Computed values

Crystal  Symmetry  Case  Functional  Remark  Result
cubic Y2O3  Ia-3  F on O's site next to interstitial H, charge -1, spin 1/2, about C1 symmetry, nucleus: O with 4 Y at 2.22 to 2.30 Å, 4.05 Å from the atom with the most spin  DD-PBE0 on HSE06 geometries  the sign means little, as η is near 1  quadrupole coupling eQVzz/h of ¹⁷O 0.87 MHz
zirconium orthosilicate (ZrSiO₄)  No. 141  V_O–La_Zr pair, charge +2, spin 1/2, about C1 symmetry, nucleus: O with 1 Si at 1.64 Å and 2 Zr at 2.13 to 2.28 Å, 2.7 Å from the atom with the most spin  r²SCAN on HSE06 geometries  the defect's images may have set the spin's place  quadrupole coupling eQVzz/h of ¹⁷O 2.97 MHz; net spin on the atom (in its Voronoi cell) 0.015 electrons
monoclinic hafnium dioxide  No. 14  Nb_Hf–Lu_Hf pair, charge +1, spin 1/2, about C1 symmetry, nucleus: O with 2 Hf at 2.14 to 2.16 Å and 1 Lu at 2.33 Å, with the most spin  r²SCAN on HSE06 geometries  -  quadrupole coupling eQVzz/h of ¹⁷O -11.3 MHz; net spin on the atom (in its Voronoi cell) 0.646 electrons
hafnium zirconate (HfZrO₄)  No. 7  Ta_Hf–Mg_Hf pair, polar orthorhombic phase, Hf and Zr in alternate (001) planes, charge -2, spin 1/2, about C1 symmetry, nucleus: O with 1 Ta at 2.12 Å, 2 Zr at 2.15 to 2.23 Å and 1 Hf at 2.25 Å, 2.12 Å from the atom with the most spin  r²SCAN on HSE06 geometries  -  quadrupole coupling eQVzz/h of ¹⁷O 0.88 MHz; net spin on the atom (in its Voronoi cell) 0.038 electrons